compound	space group	method	result
K6VP4	No. 186	r²SCAN+rVV10	shortest V–P distance 2.26 Å; shortest K–P distance 3.22 Å
Ti6ZnAl3	No. 11	r²SCAN	shortest Ti–Al distance 2.77 Å; shortest Ti–Zn distance 2.77 Å; first-neighbor distance r(Ti–Ti) 2.78 Å; first-neighbor distance r(Al–Al) 2.81 Å
Ce2CoTiS5	No. 36	r²SCAN	shortest Co–S distance 2.24 Å; shortest Ti–S distance 2.37 Å; shortest Ce–S distance 2.87 Å
C10H8N8Pt	No. 15	r²SCAN+rVV10	shortest C–H distance 1.08 Å; first-neighbor distance r(N–N) 1.15 Å; shortest C–N distance 1.34 Å; shortest Pt–N distance 2.00 Å